Computed values

| Crystal | Symmetry | Functional | Remark | Highest phonon wavenumber at q = 0 (without LO–TO splitting) [cm-1] |
|---|---|---|---|---|
| CrNi2Ga | Pm-3m | MACE-MPA-0 (machine-learned potential) | not the ground state; without LO-TO splitting | 246 |
| Mn5Pb2Al | I4/mmm | r²SCAN | doubtful; without LO-TO splitting | 269 |